Computed values

r2SCAN+SOC predicts that the (110) surface of V2AuS4 in Imm2 (6.1 Å thin film) has a density of states within about 0.2 eV of the Fermi energy of 0.279 states/eV per atom.
vdW-DF-cx gives the (010) surface of AgCu6 in Immm (3.5 Å thin film) a work function Φ of 4.42 eV.
hybrid DFT (HSE06) gives the (100) surface of MgIrZn2 in I4/mmm (5.7 Å thin film) a work function Φ of 4.40 eV.
r2SCAN+D3(BJ) gives Se substituting for Cu in Ca2CuO3 in Immm (1 in 5) a density of states within about 0.4 eV of the Fermi energy of 0.111 states/eV per atom.
r2SCAN+D3(BJ) predicts that a neutral S vacancy (VS) (site 4 of 5) in SnPt4S10 in C2/m (30-atom host supercell) has an average outward breathing displacement of the defect's nearest neighbours of -0.024 angstrom and a largest displacement of a host atom of 0.080 angstrom.
r2SCAN+SOC predicts that PtNi2Al3 in Pmmm has a density of states within about 0.4 eV of the Fermi energy of 0.406 states/eV per atom.
DFT (r2SCAN) predicts that In substituting for Mg in MgYCuP2 in P3m1 (1 in 9) has a cell length a of 4.009 angstrom, a c of 6.903 angstrom, an average distance from the impurity site to the 4 nearest atoms of 2.550 angstrom and a per-atom volume change ΔV/V0 of 1.643 %.
SevenNet-l3i5 (machine-learned potential) predicts that the (110) surface of Cs2TlMnCl6 in Fm-3m (7.5 Å thin film) has a γ_surf of 0.07 J m-2.
HISS gives a (10-10) surface slab of FePt2 (~13 Å thick, outermost Fe replaced by Cr) (remark: doubtful) a work function Φ of 4.97 eV.
WC gives the neutral O interstitial (O(i)) in BaCaLa2Rh in P4/mmm (30-atom host supercell) a density of states within about 0.4 eV of the Fermi energy of 1.060 states/eV per atom.
DFT (PBEsol) predicts that a sheet of Hf3SnSe6Te2 (remark: doubtful) has a work function Φ of 5.31 eV.
DFT (r2SCAN) gives a neutral O vacancy (VO) in Sr3LaFe4O12 in Im-3m (40-atom supercell, elemental reference states) a defect formation energy of 2.37 eV.
DFT (PBEsol) predicts that the (010) surface of Mg5VO6 in C2/m (9.0 Å film) (remark: doubtful) has a γ_surf of 1.94 J m-2.
PET-OMat-S (machine-learned potential) predicts that Ta3Co4Ge2Si2 in Immm has an average volume per atom of 13.5 Å³ per atom.
DFT (PBEsol) gives Sc8CS4 in R-3m a density of states within about 0.4 eV of the Fermi energy of 0.545 states/eV per atom.
DFT (PBEsol) gives IrCuZnGa in I-4m2 a Debye temperature ΘD from the average sound velocity of 310.8 K.
MS2 predicts that Y6AsPSb4 in Cmmm has an average volume per atom of 27.3 Å³ per atom.
BEEF-vdW predicts that the (100) surface of WPt4Cu3 in I4/mmm (3.9 Å thin film) has a density of states within about 0.2 eV of the Fermi energy of 0.794 states/eV per atom.
DFT (r2SCAN) gives the (10-10) surface of Ru5Ir in P-62m (4.0 Å thin film) an average nearest-neighbor distance ⟨dNN⟩ of 2.454 angstrom, a vertical distance between the film's topmost and bottommost nuclei of 2.453 angstrom and a smallest interatomic separation of 2.437 angstrom.
hybrid DFT (HSE06) predicts that Hg6Zn3TeS5Se3 in Cm (far configuration) has a cell length a of 13.85 angstrom, a b lattice parameter of 12.51 angstrom, a c of 11.89 angstrom and a shortest Te–Te distance of 6.799 angstrom.
DFT (PBEsol) gives neutral Mg on the Sc site (MgSc) in MgSc2Al9 in P4/mmm (48-atom supercell, elemental reference states) a defect formation energy of 2.01 eV.
r2SCAN+SOC predicts that Ge substituting for Ga in rock-salt GaTe in Fm-3m (1 in 27) (remark: doubtful) has a density of states within about 0.4 eV of the Fermi energy of 0.460 states/eV per atom.
MEAM (force field) gives the (110) surface of Co8Al in I4/mmm (10.5 Å thin film) a γ_surf of 2.14 J m-2.
SOGGA predicts that Cu-site Ga (GaCu) (site 2 of 2) in enargite-type Cu3SbS4 (substitution level 1/12) (remark: doubtful: it includes the strain energy of another functional's geometry) has a substitutional energy of -0.70 eV.